Sc-Ga-Al compound Sc₂GaAl₃ (R3̄m) by rSCAN => density of states N(E) averaged over approximately E_F ± 0.2 eV 0.525 states/eV per atom
NbSi₃C₄ (R3m) by r²SCAN => density of states N(E) averaged over approximately E_F ± 0.2 eV 0.348 states/eV per atom
Hf-Cu-Sn compound Hf₂CuSn (P4/mmm) by LDA => density of states N(E) averaged over approximately E_F ± 0.2 eV 0.775 states/eV per atom, average Fermi velocity 3.804 10⁵ m/s
La2AgCd3 (P-6m2), at 1.5 GPa by LDA => density of states N(E) averaged over approximately E_F ± 0.2 eV 0.672 states/eV per atom
W-Mo-Rh compound WMoRh₂ (Pmm2) by HSEsol => density of states N(E) averaged over approximately E_F ± 0.2 eV 0.599 states/eV per atom
RbCoSe2 (I-4m2) by r²SCAN => density of states N(E) averaged over approximately E_F ± 0.2 eV 0.841 states/eV per atom
tantalum niobium silicide Ta₂NbSi (Ama2), biaxially strained by +1% in the (010) plane, cell otherwise fixed by r2SCAN+rVV10 => density of states N(E) averaged over approximately E_F ± 0.2 eV 1.031 states/eV per atom, E(ε) − E(0) 4.447 meV per atom, average of the two in-plane principal stresses (tension taken as positive) 4.319 GPa
MgYPt2 (P4/mmm) by HSE06 => density of states N(E) averaged over approximately E_F ± 0.2 eV 0.230 states/eV per atom, average Fermi velocity 8.763 10⁵ m/s, Voigt–Reuss–Hill shear modulus 45.33 GPa, Young's modulus (Voigt–Reuss–Hill average) 120.9 GPa, elastic stiffness c11 162.7 GPa, elastic stiffness c12 108.8 GPa